Calculated properties

1. HgZn2S3 (Cmc21): BSE on r2SCAN linear dichroism of the S K edge 0.16 Mb, depth of the S K edge's first peak under the conduction band by the Bethe-Salpeter equation -0.2 eV
2. Ba2Cu3VS6 (C2/c): BSE on r2SCAN linear dichroism of the S K edge 0.08 Mb, depth of the S K edge's first peak under the conduction band by the Bethe-Salpeter equation 0.7 eV
3. Bi3AsS3 (P21/m): BSE on r2SCAN linear dichroism of the S K edge 0.19 Mb, depth of the S K edge's first peak under the conduction band by the Bethe-Salpeter equation -1.8 eV
4. AlPSe2S2 (C2): BSE on r2SCAN linear dichroism of the S K edge 0.48 Mb, depth of the S K edge's first peak under the conduction band by the Bethe-Salpeter equation 1.8 eV
5. CsPrS2 (P63/mmc): BSE on r2SCAN linear dichroism of the S K edge 0.06 Mb, depth of the S K edge's first peak under the conduction band by the Bethe-Salpeter equation -0.8 eV
6. Y4MgS7 (Cm): BSE on r2SCAN linear dichroism of the S K edge 0.08 Mb, depth of the S K edge's first peak under the conduction band by the Bethe-Salpeter equation -3.3 eV
7. Sn4Se3S (Pm): BSE on r2SCAN linear dichroism of the S K edge 0.16 Mb, depth of the S K edge's first peak under the conduction band by the Bethe-Salpeter equation -1.1 eV
8. Cu2ZnIn2S5 (Cm): BSE on r2SCAN linear dichroism of the S K edge 0.40 Mb, depth of the S K edge's first peak under the conduction band by the Bethe-Salpeter equation -0.8 eV
9. Zn3Al2SeS5 (R3): BSE on r2SCAN linear dichroism of the S K edge 0.09 Mb, depth of the S K edge's first peak under the conduction band by the Bethe-Salpeter equation 0.1 eV